DFT results

Compound; Case; Method; Remark; Result
otherwise H-passivated Si(001)-2×1 surface with rebonded SB steps; reaction SiCl4(g) → SiCl3* + Cl* (dissociative adsorption) at the two atoms of the upper terrace's last dimer (bare Si and bare Si), A = 4.73 nm² per surface cell; HSE06-D3(BJ)//r²SCAN+rVV10; "r2SCAN+rVV10 missed its lab check on barriers; a barrierless path may exist"; "activation energy with respect to the adsorbed reactant 0.42 eV; ΔETS with reactants at infinite separation as reference -0.13 eV; reverse barrier 2.54 eV; max(Ej − Ei) over all states i and later states j of the reaction path 0.42 eV"
methylated amorphous SiO2 with 2.8 × 10¹⁴ Si-CH3/cm² and 1.4 × 10¹⁴ OH/cm² (SiOCH model); reaction O-H* + Ta(NMe2)5 → O-Ta(NMe2)4* + HNMe2 (Ta(NMe2)5 = pentakis(dimethylamido)tantalum), A = 1.45 nm² per cell; optB88-vdW//r²SCAN+rVV10; "r2SCAN+rVV10 missed its lab check on barriers; one patch of a glass that a learned potential made; the slab may have a lower form"; "energy barrier with respect to the adsorbed state 0.05 eV; ΔE‡ relative to the separated reactants -1.16 eV"